First-principles data

At the HSE06@PBE level, a (010) slab of Ag<sub>2</sub>F<sub>5</sub>Na<sub>3</sub> [Immm] (film thickness 9.7 Å) shows an ionization potential of 6.60 eV.

At the MACE-MPA-0 (machine-learned potential) level, AgFe<sub>3</sub>Ni<sub>2</sub>Pt<sub>6</sub> [C2/m] shows a G<sub>VRH</sub> of 83.64 GPa, a Young's modulus E in the Hill approximation of 221.8 GPa, a maximum zone-centre vibrational frequency of the computational cell of 230.8 1/cm, an energy of mixing ΔE<sub>mix</sub> (reference states: FePt<sub>2</sub>Ni and FePt<sub>2</sub>Ag, both in space group P4/mmm) of 13.83 meV atom⁻¹, a VRH Poisson's ratio of 0.326 and a longitudinal acoustic velocity (polycrystalline average) of 4.628 km s⁻¹.

According to DFT-PBE, a (110) slab of Nb<sub>3</sub>NiZn [I4mm] (film thickness 7.0 Å) has a WF of 4.49 eV.

At the DFT (r2SCAN) level, the (11-20) surface of Cd3Zn2S3Se2 [R3m] (4.0 Å film) shows an electron affinity of 3.56 eV.